Computed values

Formula  Space group  System  Functional  Result
Al1 Bi1 Sb2  No. 115  -  DFT (PBE)  atomic volume 37.1 Å3/atom
Ba1 Cu2 Ge1 O4  No. 164  -  MACE-MPA-0 (machine-learned potential)  ΔH_f -1.13 eV per atom
Y3Sc4GaN8  Pmmm  +2% uniaxial strain along [100]  HSE06+D3(BJ)-ATM  calculated E_g 1.11 eV
Zn4S3Te  Cm  -  Stillinger-Weber (force field)  softest optical mode frequency at q = 0 (negative if unstable) 83.35 1/cm